DFT results

At the PBEsol level, Pt<sub>2</sub>CoGe<sub>4</sub> (C2/m, #12) shows a density of electronic states g(E) within roughly 0.2 eV on either side of the Fermi level of 0.324 states/eV per atom, an isotropic shear modulus μ (Hill approximation) of 69.74 GPa, an aggregate Young's modulus Y (VRH) of 180.3 GPa, a Poisson's ratio from the Hill-averaged bulk and shear moduli of 0.293, a v<sub>L</sub> (polycrystal) of 4.615 km s⁻¹ and a shear sound speed (polycrystalline) of 2.497 km s⁻¹.
According to PBEsol, a neutral In vacancy (site 2 of 5) in In5Ga2P3As4 (Cm) (42-atom cell) (remark: doubtful: the moment doesn't fit the electron count, so bands are partly filled on this k-mesh) has a cell spin magnetic moment of 0.555 Bohr magnetons and a largest single-site spin moment (m<sub>max</sub>) of 0.104 Bohr magnetons.